| Compound | Symmetry | Method | Result |
|---|---|---|---|
| PdICl | P2_1/c | r²SCAN+rVV10 | density 5.38 g/cm³; energy above competing phases 26 meV/atom; cohesive energy 2.87 eV/atom |
| TlYI4 | P2/c | r2SCAN meta-GGA | density 4.74 g/cm³; energy above competing phases 11 meV/atom; cohesive energy 3.21 eV/atom |
| Pt3Zn2S2 | R-3m | r2SCAN meta-GGA | density 10.96 g/cm³; energy above competing phases 227 meV/atom; cohesive energy 4.12 eV/atom; states at Fermi level 0.23 per eV per atom |
| SrCaMgIn7 | Pmm2 | r2SCAN meta-GGA | density 5.67 g/cm³; energy above competing phases 39 meV/atom; cohesive energy 2.61 eV/atom; states at Fermi level 0.27 per eV per atom |